First-principles data

Task: estimate the DFT-r2SCAN result for a fluorine atom occupying a carbon lattice site paired with a phosphorus atom occupying a silicon lattice site (F_C–P_Si) in 4H-SiC (4H polytype, charge 0, on the Si site with 4 C at 1.89 to 1.90 Å and the C site with 4 Si at 1.89 Å) (remark: such values missed their lab check).
Answer: initial-state C 1s binding-energy shift from the perfect crystal (one atom 2.9 Å from the defect's centre) 0.18 eV, initial-state C 1s binding-energy shift from the perfect crystal (one atom 3.0 Å from the defect's centre, the lower in value of 2 sorts there) -0.11 eV, initial-state C 1s binding-energy shift from the perfect crystal (one atom 3.0 Å from the defect's centre, the higher in value of 2 sorts there) 0.22 eV, initial-state C 1s binding-energy shift from the perfect crystal (one atom 3.2 Å from the defect's centre) 0.35 eV, initial-state Si 2p binding-energy shift from the perfect crystal (one atom 3.5 Å from the defect's centre) 0.06 eV and initial-state C 1s binding-energy shift from the perfect crystal (one atom 3.7 Å from the defect's centre) -0.07 eV

Q: What does DFT-r2SCAN give for the In2Se3 monolayer (α-In2Se3 type) (at +1% biaxial strain, in a form with sixfold metals and the middle anion moved along a lattice vector, on the polar form's lattice) (remark: not checked against measurements)?
A: The energy relative to the polar form is 79.74 meV per 5-atom cell.